One impact of a neutral 25 eV Ar atom on SiO2 α-quartz (0001) surface with 9.7 geminal SiOH per square nanometre after addition of 2.8 HF per square nanometre (incident along the normal, on a line that passes 1.49 Å from H 2.4 Å above the top and 1.65 Å from O 1.6 Å above the top, slab at 0 K, at the moment of the greatest force on the projectile) was studied in r²SCAN molecular dynamics (remark: one trajectory, not a mean), where its force acting on the projectile equals 21.0 eV/Å, its d(projectile–nearest O) equals 1.71 Å and its signed depth of the projectile from the uppermost host atom (positive downward) equals -1.25 Å.